Formula, Space group, Case, Functional, Result
Mo3Ge4Si2, I4/mmm, -, r2SCAN meta-GGA, formation energy -0.23 eV/atom
Ba5Te2O11, Immm, -, r²SCAN+rVV10, formation energy -2.44 eV/atom
lanthanum silver oxide LaAgO2, R-3m, -, r2SCAN meta-GGA, density 5.95 g/cm³; cohesive energy 5.49 eV/atom
(10-10) intermetallic LaNiAl surface, P-62m, NSP calculation, r2SCAN meta-GGA, surface energy 1.17 J/m2
intermetallic TlBi, Pm-3m, -, r²SCAN+rVV10, formation energy 0.10 eV/atom
Ba defect in Al4Ga20In12N36 (layer thickness 30 nm), -, -, VASP (PBE+U), level above the valence edge 1.016 eV; barrier to electron capture 0.360 eV; log10 of the SRH lifetime -5.51 s; log10 of the internal quantum efficiency at 10 A/cm² 1.94 %
Pd(100) surface kept at 340 K and dosed with gold at 0.2 ML/s, -, -, PBE barriers and bonds in kinetic Monte Carlo, log10 of the islands per cm² 12.67; seed left bare at 1 ML 3.70 %
rubidium scandium sulfide RbScS2, R-3m, start: r²SCAN, G₀W₀@r²SCAN, least direct gap by G0W0 from r2SCAN 4.38 eV; excess of the least direct gap over the band gap by G0W0 from r2SCAN 0.92 eV
mercury lead phosphide HgPbP14, Pnma, -, r2SCAN meta-GGA, formation energy -0.06 eV/atom
"Si(001) surface with 1 As, 1 P and 3 H atoms added (configuration 931434)", -, -, our DFT code (PBEsol), energy from the start -2.71 eV
sodium tantalum oxide Na3TaO4, C2/c, -, r²SCAN+rVV10, volume 11.8 Å³/atom
20 µm thick 3C-Ga3InN4 layer doped at 5 × 10¹⁵ cm⁻³, -, -, DFT (PBEsol), energy above the binaries 49.4 meV per atom